| Crystal | Case | Method | Remark | Result |
|---|---|---|---|---|
| amorphous indium-zinc oxide (1:3 In:Zn) | Zn atom (bonded to 4 O; 2.41 Å from the defect) at an O vacancy holding one H (charge -1; as H on metal; the missing O was bonded to 4 Zn; nearest metals Zn at 1.3 Å, Zn at 1.7 Å, Zn at 1.7 Å, Zn at 2.8 Å and In at 3.3 Å) | r²SCAN | not checked against measurements; a learned potential made the glass; it may ionize in a larger cell; metals trap two of the electrons, and in HSE06 such forms are almost never as stable as charge +1; includes a lasting rearrangement of the glass; without the cell's charged background, about 0.2 eV higher per unit of positive charge; with the core hole its sign may differ | initial-state Zn 1s binding energy relative to the average for zinc in the defect-free film 0.02 eV; initial-state Zn 1s core-level shift (CLS) from the same atom's binding energy in the pristine structure 0.13 eV |
| amorphous La2O3 on amorphous SiO2 | O atom (bonded to 4 La at 2.23 to 2.73 Å; 1.6 Å into the amorphous La2O3 from the interface) in a stack | HSE06 ΔSCF | atoms' shifts narrowly missed their lab check; one small model of the interface | O 1s core-electron binding energy shift (ΔCEBE), with the a-La2O3 interior average set to zero 0.47 eV |